1. S4SnV (space group P2/m): r²SCAN+D3(BJ)-ATM calculated energy band gap 0.00 eV
2. B2 AlCo: PBE (remark: without LO-TO splitting) highest optical phonon frequency at Γ 327 1/cm